Simulation summary

non-crystalline InGaZnO4 formed by cooling at 270 kelvin per picosecond, metal with a share of the trapped electrons at an O vacancy holding one H (charge -1; with two electrons trapped on metals) by DFT (r2SCAN) (remark: such values missed their lab check, which had only other elements; a learned potential made the glass; most sites may ionize in a larger cell; some sites aren't minima in HSE06; most sites include a lasting rearrangement of the glass; most sites are probably less stable than at charge +1) -> ¹¹⁵In C_Q magnitude (mean of the 6 sites with 5 O neighbors) 255 MHz